Computed values

Crystal, Case, Functional, Remark, Average effective coordination number (ECN) of silicon atoms, Mean Si–ligand bond length [Å], Average Bader charge of Si [e], Mean cation coordination number of N, Mean N–ligand bond length [Å], Average Bader charge of N [e]
"P-3m1 hexagonal La2O3 (0001) film, free-standing, 6 cation layers", "indexed on a 3.9 × 3.9 × 6.1 Å cell, 2×2 cell, bare, doped with 1 Si for La and 1 N for O per 53 Å² cell, dopants in the second cation layer", r2SCAN+rVV10, not checked against measurements, 4.0, 1.689, 3.14, 4, 2.200, -1.97